Relaxed structures from a DFT study of the reaction N-SiH2(NHtBu)* + N → N-SiH(NHtBu)* + NH (hydrogen abstraction by a radical; following N-H* + SiH2(NHtBu)2 → N-SiH2(NHtBu)* + tBuNH2; the grafted Si is bonded to one NH of the surface) on β-Si3N4(0001) with 6.0 NH2 and 6.0 NH per nm²

They can include metastable forms, forms that only their symmetry keeps from distorting, and reference structures, such as a clean host or a free molecule. Many lattices were held, and may come from another functional. Learned potentials proposed many of the starting structures, and made any amorphous part.

A slab (4 C, 56 H, 71 N and 46 Si atoms, net moment 3 μB), relaxed in r2SCAN+rVV10 with the first 60 atoms held:
177
Lattice="13.1581 0 0 -6.5791 11.3953 0 0 0 27.5" pbc="T T F"
H 10.907 0.976 6
H 6.859 1.361 6
H 1.971 1.461 6
H 4.328 4.775 6
H 0.28 5.159 6
H 8.55 5.26 6
H -2.251 8.573 6
H 6.859 8.958 6
H 1.971 9.058 6
H 4.546 1.866 6.36
H -0.657 2.727 6.36
H 9.268 3.005 6.359
H -2.033 5.664 6.36
H 5.922 6.525 6.36
H 2.69 6.803 6.359
H 4.546 9.463 6.36
H -0.657 10.323 6.36
H -3.89 10.602 6.359
N 8.772 0 7.197
Si 10.487 0.212 7.197
Si 7.731 1.378 7.197
Si 1.52 2.207 7.197
N -0.203 2.392 7.197
N 4.609 2.426 7.197
N 8.752 2.779 7.197
N 2.193 3.798 7.197
Si 3.908 4.011 7.197
Si 1.152 5.177 7.197
Si 8.099 6.006 7.197
N -1.97 6.225 7.197
N 6.376 6.19 7.197
N 2.173 6.577 7.197
N -4.386 7.597 7.197
Si -2.672 7.809 7.197
Si 7.731 8.975 7.197
Si 1.52 9.804 7.197
N -0.203 9.989 7.197
N 4.609 10.023 7.197
N -4.406 10.375 7.197
N 4.386 0 8.649
N 10.985 1.02 8.649
N 1.97 1.372 8.649
N 6.782 1.406 8.649
Si 5.059 1.591 8.649
Si -1.152 2.42 8.649
Si 9.251 3.586 8.649
N -2.193 3.798 8.649
N 4.406 4.818 8.649
N 0.203 5.205 8.649
N 8.549 5.171 8.649
Si -1.52 5.39 8.649
Si 5.427 6.218 8.649
Si 2.672 7.384 8.649
N 4.386 7.597 8.649
N -2.173 8.617 8.649
N 1.97 8.969 8.649
N 6.782 9.003 8.649
Si 5.059 9.188 8.649
Si -1.152 10.017 8.649
Si -3.908 11.183 8.649
N 8.772 -0.001 10.134
Si 10.493 0.2 10.102
Si 7.738 1.391 10.102
Si 1.505 2.208 10.101
N -0.219 2.391 10.093
N 4.618 2.413 10.094
N 8.76 2.792 10.094
N 2.193 3.799 10.131
Si 3.914 3.998 10.101
Si 1.159 5.189 10.101
Si 8.086 6.008 10.101
N -1.962 6.212 10.094
N 6.361 6.191 10.094
N 2.182 6.59 10.095
N -4.386 7.598 10.132
Si -2.665 7.798 10.102
Si 7.737 8.989 10.102
Si 1.505 9.804 10.102
N -0.219 9.988 10.094
N 4.617 10.009 10.096
N -4.4 10.39 10.095
N 4.384 0.001 11.644
N 10.992 1 11.556
N 1.95 1.377 11.555
N 6.796 1.422 11.556
Si 5.077 1.586 11.555
Si -1.163 2.408 11.555
Si 9.247 3.603 11.555
N -2.192 3.799 11.644
N 4.413 4.801 11.554
N 0.217 5.223 11.555
N 8.532 5.175 11.555
Si -1.504 5.386 11.555
Si 5.418 6.206 11.555
Si 2.668 7.399 11.556
N -2.168 8.6 11.555
N 1.949 8.971 11.558
N 6.794 9.019 11.557
Si 5.074 9.184 11.558
Si -1.166 10.007 11.554
Si -3.914 11.201 11.556
N 4.387 7.596 11.651
N -0.156 2.427 12.933
N 4.56 2.447 12.936
N 8.757 2.727 12.936
N -2.018 6.25 12.935
N 6.425 6.223 12.936
N 2.185 6.516 12.942
N -0.161 10.028 12.933
N 4.554 10.049 12.939
N -4.404 10.324 12.939
Si 10.476 0.233 13.023
Si 7.724 1.369 13.021
Si 1.536 2.211 13.017
Si 3.9 4.019 13.013
Si 1.143 5.157 13.018
Si 8.119 6.008 13.018
Si -2.68 7.823 13.018
Si 7.726 8.962 13.018
Si 1.532 9.814 13.016
N 8.77 0.003 13.187
N 2.196 3.8 13.181
N -4.385 7.599 13.183
H 4.142 1.814 13.619
H 9.515 2.677 13.619
H -0.497 3.105 13.616
H -2.436 5.617 13.618
H 2.968 6.423 13.593
H 6.09 6.909 13.614
H 4.162 9.415 13.634
H -3.644 10.279 13.62
H -0.504 10.703 13.618
N 10.921 1.144 14.418
N 6.724 1.312 14.422
N 2.097 1.384 14.423
N 4.353 4.929 14.41
N 0.136 5.091 14.418
N 8.679 5.175 14.424
H 1.772 7.958 14.35
N -2.234 8.721 14.423
N 6.72 8.891 14.423
N 1.996 8.951 14.438
H 11.903 1.356 14.536
H 5.337 5.138 14.521
H -0.532 5.839 14.55
H 1.804 0.429 14.57
H 6.051 2.051 14.567
H 8.374 4.22 14.558
H -1.26 8.946 14.568
H 6.065 9.649 14.566
H 10.508 0.801 15.277
H 7.17 1.025 15.283
H 2.08 1.92 15.28
H 3.943 4.604 15.275
H 0.617 4.867 15.279
H 8.626 5.709 15.281
H -2.691 8.448 15.282
H 7.21 8.662 15.278
H 4.121 7.561 15.643
N -2.126 11.364 15.895
Si 1.933 9.562 16.04
H 3.014 10.576 16.184
H 2.403 5.836 16.317
H 0.645 10.243 16.373
C 4.345 7.717 16.701
H 4.688 8.747 16.839
H 5.171 7.049 16.964
N 2.04 8.335 17.226
C 2.672 5.98 17.367
H 3.458 5.265 17.636
C 3.134 7.425 17.583
H 1.236 8.222 17.827
H 1.792 5.763 17.982
C 3.504 7.634 19.054
H 3.839 8.662 19.217
H 4.301 6.953 19.364
H 2.637 7.453 19.698

A slab (4 C, 56 H, 71 N and 46 Si atoms, net moment 3 μB), relaxed in r2SCAN+rVV10 with the first 60 atoms held:
177
Lattice="13.1581 0 0 -6.5791 11.3953 0 0 0 27.5" pbc="T T F"
H 10.907 0.976 6
H 6.859 1.361 6
H 1.971 1.461 6
H 4.328 4.775 6
H 0.28 5.159 6
H 8.55 5.26 6
H -2.251 8.573 6
H 6.859 8.958 6
H 1.971 9.058 6
H 4.546 1.866 6.36
H -0.657 2.727 6.36
H 9.268 3.005 6.359
H -2.033 5.664 6.36
H 5.922 6.525 6.36
H 2.69 6.803 6.359
H 4.546 9.463 6.36
H -0.657 10.323 6.36
H -3.89 10.602 6.359
N 8.772 0 7.197
Si 10.487 0.212 7.197
Si 7.731 1.378 7.197
Si 1.52 2.207 7.197
N -0.203 2.392 7.197
N 4.609 2.426 7.197
N 8.752 2.779 7.197
N 2.193 3.798 7.197
Si 3.908 4.011 7.197
Si 1.152 5.177 7.197
Si 8.099 6.006 7.197
N -1.97 6.225 7.197
N 6.376 6.19 7.197
N 2.173 6.577 7.197
N -4.386 7.597 7.197
Si -2.672 7.809 7.197
Si 7.731 8.975 7.197
Si 1.52 9.804 7.197
N -0.203 9.989 7.197
N 4.609 10.023 7.197
N -4.406 10.375 7.197
N 4.386 0 8.649
N 10.985 1.02 8.649
N 1.97 1.372 8.649
N 6.782 1.406 8.649
Si 5.059 1.591 8.649
Si -1.152 2.42 8.649
Si 9.251 3.586 8.649
N -2.193 3.798 8.649
N 4.406 4.818 8.649
N 0.203 5.205 8.649
N 8.549 5.171 8.649
Si -1.52 5.39 8.649
Si 5.427 6.218 8.649
Si 2.672 7.384 8.649
N 4.386 7.597 8.649
N -2.173 8.617 8.649
N 1.97 8.969 8.649
N 6.782 9.003 8.649
Si 5.059 9.188 8.649
Si -1.152 10.017 8.649
Si -3.908 11.183 8.649
N 8.772 -0.001 10.132
Si 10.493 0.2 10.103
Si 7.738 1.391 10.102
Si 1.505 2.207 10.103
N -0.219 2.391 10.094
N 4.617 2.414 10.094
N 8.76 2.792 10.095
N 2.193 3.799 10.131
Si 3.914 3.998 10.101
Si 1.159 5.188 10.101
Si 8.086 6.007 10.102
N -1.962 6.211 10.094
N 6.36 6.191 10.094
N 2.182 6.59 10.095
N -4.387 7.598 10.132
Si -2.665 7.797 10.101
Si 7.738 8.989 10.102
Si 1.505 9.805 10.1
N -0.219 9.988 10.092
N 4.616 10.008 10.097
N -4.401 10.391 10.095
Si -1.17 10.008 11.549
N 4.382 0.002 11.642
N 10.992 1 11.556
N 1.949 1.378 11.558
N 6.794 1.423 11.556
Si 5.074 1.587 11.555
Si -1.161 2.407 11.557
Si 9.248 3.603 11.556
N -2.191 3.797 11.646
N 4.412 4.801 11.555
N 0.217 5.222 11.555
N 8.533 5.176 11.556
Si -1.504 5.385 11.555
Si 5.419 6.205 11.556
Si 2.669 7.397 11.556
N -2.168 8.6 11.554
N 1.951 8.97 11.556
N 6.795 9.019 11.558
Si 5.075 9.183 11.558
Si -3.916 11.202 11.557
N 4.387 7.595 11.653
N -0.156 2.418 12.938
N 4.567 2.448 12.941
N 8.754 2.73 12.938
N 6.426 6.222 12.937
N -2.017 6.251 12.934
N 2.181 6.521 12.947
N -0.161 10.032 12.922
N 4.552 10.049 12.938
N -4.404 10.324 12.94
Si 10.476 0.233 13.023
Si 7.721 1.371 13.019
Si 1.537 2.206 13.027
Si 3.901 4.018 13.015
Si 1.143 5.155 13.019
Si 8.121 6.009 13.02
Si -2.679 7.824 13.018
Si 7.726 8.963 13.02
Si 1.53 9.824 13.003
N 8.771 0.007 13.176
N 2.196 3.798 13.18
N -4.384 7.6 13.185
H 4.137 1.813 13.618
H 9.511 2.68 13.622
H -0.5 3.093 13.623
H -2.43 5.618 13.62
H 2.967 6.418 13.594
H 6.089 6.907 13.616
H 4.192 9.416 13.649
H -3.648 10.288 13.626
H -0.505 10.702 13.611
H 1.745 7.968 14.347
N 10.915 1.135 14.426
N 6.733 1.295 14.436
N 2.113 1.39 14.425
N 4.345 4.932 14.413
N 0.135 5.085 14.417
N 8.681 5.178 14.426
N -2.22 8.719 14.419
N 6.717 8.889 14.424
N 1.965 8.963 14.446
H 5.328 5.14 14.531
H 1.873 0.426 14.601
H 11.895 1.341 14.559
H 6.057 2.034 14.578
H 8.372 4.226 14.565
H -0.529 5.834 14.563
H -1.237 8.915 14.559
H 6.084 9.663 14.576
H 10.483 0.8 15.279
H 7.248 1.09 15.284
H 2.204 1.923 15.278
H 3.932 4.603 15.276
H 0.605 4.828 15.274
H 8.635 5.715 15.282
H -2.682 8.468 15.283
H 7.21 8.652 15.275
H 3.987 7.563 15.63
Si 1.733 9.59 16.028
H -1.092 10.837 16.156
H 2.663 10.755 16.202
N -2.08 11.14 16.323
H 2.294 5.867 16.365
C 4.213 7.78 16.676
H 4.524 8.827 16.757
H 5.059 7.152 16.969
N 1.9 8.387 17.233
C 2.572 6.041 17.409
C 3.02 7.495 17.584
H 3.37 5.344 17.686
H 1.137 8.314 17.892
H 1.701 5.828 18.037
C 3.413 7.747 19.041
H 3.74 8.782 19.171
H 4.223 7.081 19.352
H 2.56 7.573 19.706

A slab (4 C, 55 H, 70 N and 46 Si atoms, net moment 1 μB), relaxed in r2SCAN+rVV10 with the first 60 atoms held:
175
Lattice="13.1581 0 0 -6.5791 11.3953 0 0 0 27.5" pbc="T T F"
H 10.907 0.976 6
H 6.859 1.361 6
H 1.971 1.461 6
H 4.328 4.775 6
H 0.28 5.159 6
H 8.55 5.26 6
H -2.251 8.573 6
H 6.859 8.958 6
H 1.971 9.058 6
H 4.546 1.866 6.36
H -0.657 2.727 6.36
H 9.268 3.005 6.359
H -2.033 5.664 6.36
H 5.922 6.525 6.36
H 2.69 6.803 6.359
H 4.546 9.463 6.36
H -0.657 10.323 6.36
H -3.89 10.602 6.359
N 8.772 0 7.197
Si 10.487 0.212 7.197
Si 7.731 1.378 7.197
Si 1.52 2.207 7.197
N -0.203 2.392 7.197
N 4.609 2.426 7.197
N 8.752 2.779 7.197
N 2.193 3.798 7.197
Si 3.908 4.011 7.197
Si 1.152 5.177 7.197
Si 8.099 6.006 7.197
N -1.97 6.225 7.197
N 6.376 6.19 7.197
N 2.173 6.577 7.197
N -4.386 7.597 7.197
Si -2.672 7.809 7.197
Si 7.731 8.975 7.197
Si 1.52 9.804 7.197
N -0.203 9.989 7.197
N 4.609 10.023 7.197
N -4.406 10.375 7.197
N 4.386 0 8.649
N 10.985 1.02 8.649
N 1.97 1.372 8.649
N 6.782 1.406 8.649
Si 5.059 1.591 8.649
Si -1.152 2.42 8.649
Si 9.251 3.586 8.649
N -2.193 3.798 8.649
N 4.406 4.818 8.649
N 0.203 5.205 8.649
N 8.549 5.171 8.649
Si -1.52 5.39 8.649
Si 5.427 6.218 8.649
Si 2.672 7.384 8.649
N 4.386 7.597 8.649
N -2.173 8.617 8.649
N 1.97 8.969 8.649
N 6.782 9.003 8.649
Si 5.059 9.188 8.649
Si -1.152 10.017 8.649
Si -3.908 11.183 8.649
N 8.772 -0.001 10.132
Si 10.493 0.2 10.102
Si 7.738 1.391 10.102
Si 1.505 2.208 10.102
N -0.219 2.392 10.094
N 4.617 2.414 10.093
N 8.761 2.792 10.094
N 2.193 3.799 10.132
Si 3.914 3.998 10.101
Si 1.159 5.189 10.102
Si 8.086 6.007 10.102
N -1.962 6.212 10.094
N 6.361 6.191 10.094
N 2.182 6.59 10.095
N -4.386 7.598 10.132
Si -2.665 7.797 10.102
Si 7.738 8.988 10.102
Si 1.506 9.804 10.1
N -0.218 9.988 10.092
N 4.617 10.009 10.096
N -4.401 10.39 10.094
N 4.384 0.002 11.64
N 10.992 1 11.556
N 1.95 1.377 11.556
N 6.796 1.423 11.555
Si 5.077 1.586 11.554
Si -1.163 2.408 11.556
Si 9.246 3.602 11.557
N -2.193 3.798 11.646
N 4.413 4.801 11.554
N 0.216 5.222 11.556
N 8.532 5.176 11.555
Si -1.505 5.386 11.556
Si 5.419 6.206 11.556
Si 2.669 7.399 11.556
N -2.167 8.6 11.555
N 1.95 8.971 11.557
N 6.795 9.019 11.557
Si 5.075 9.184 11.558
Si -1.167 10.008 11.55
Si -3.913 11.201 11.554
N 4.387 7.596 11.652
N -0.156 2.425 12.935
N 4.561 2.447 12.934
N 8.752 2.728 12.938
N 6.426 6.224 12.936
N -2.017 6.251 12.936
N 2.184 6.518 12.944
N -0.161 10.03 12.927
N 4.553 10.049 12.939
N -4.401 10.324 12.937
Si 10.475 0.233 13.023
Si 7.719 1.369 13.023
Si 1.537 2.209 13.019
Si 3.901 4.018 13.014
Si 1.143 5.157 13.019
Si 8.121 6.009 13.019
Si -2.677 7.826 13.021
Si 7.729 8.962 13.017
Si 1.529 9.82 13.008
N 8.77 0.004 13.178
N 2.196 3.799 13.182
N -4.383 7.599 13.183
H 4.147 1.814 13.62
H 9.508 2.679 13.623
H -0.497 3.104 13.618
H -2.435 5.618 13.62
H 2.967 6.423 13.596
H 6.089 6.909 13.615
H 4.183 9.416 13.645
H -3.64 10.275 13.617
H -0.502 10.705 13.614
N 10.918 1.14 14.42
N 6.722 1.289 14.424
N 2.098 1.378 14.425
N 4.354 4.925 14.412
N 0.139 5.091 14.422
N 8.678 5.177 14.425
H 1.743 7.963 14.351
N -2.231 8.729 14.424
N 6.724 8.897 14.423
N 1.977 8.954 14.443
H 11.899 1.352 14.542
H 5.337 5.136 14.522
H -1.254 8.957 14.549
H 1.793 0.423 14.555
H 6.053 2.028 14.59
H 8.372 4.223 14.561
H -0.527 5.84 14.556
H 6.077 9.661 14.567
H 10.499 0.801 15.277
H 7.174 0.979 15.275
H 2.033 1.909 15.283
H 3.946 4.599 15.278
H 0.624 4.869 15.281
H 8.626 5.712 15.282
H -2.646 8.407 15.289
H 7.218 8.671 15.277
H 4.072 7.536 15.568
Si 1.853 9.566 16.045
H 2.863 10.666 16.184
H 2.426 5.812 16.398
C 4.339 7.752 16.605
H 4.647 8.801 16.674
H 5.201 7.13 16.86
N 2.041 8.333 17.222
C 2.748 6.004 17.425
C 3.184 7.465 17.559
H 3.565 5.319 17.677
H 1.278 8.227 17.876
H 1.908 5.79 18.095
C 3.625 7.744 18.998
H 3.947 8.784 19.1
H 4.453 7.09 19.29
H 2.799 7.573 19.695
